Calculated properties

trigonal SiO2(10-10)/cubic ZrO2(110)
functional: r²SCAN+rVV10 with HSE06 band edges
Ev(SiO2) - Ev(ZrO2): -0.0848 eV
Ec(SiO2) - Ec(ZrO2): 2.78 eV